First-principles data

Compound  Symmetry  Case  Functional  Remark  Result
LuFe4B  P6/mmm  neutral Lu-on-Fe antisite (12-fold site), 36-atom cell, from the pure elements  DFT (r2SCAN)  -  ΔE$_f$ 2.7 eV
Ni7Zn  Fm-3m  Pt substituting for Ni (next to 12 Ni), 1 in 28  optB86b-vdW  doubtful  net μ$_{spin}$ per cell 12.69 μ_B